{"formula": "Sc2RhO5", "sg": "Cmcm", "xc": "r²SCAN", "cell volume per atom [Å^3/atom]": 12.7}
{"formula": "tetragonal CoNiPt2", "sg": "No. 123", "xc": "r²SCAN", "cell volume per atom [Å^3/atom]": 13.2}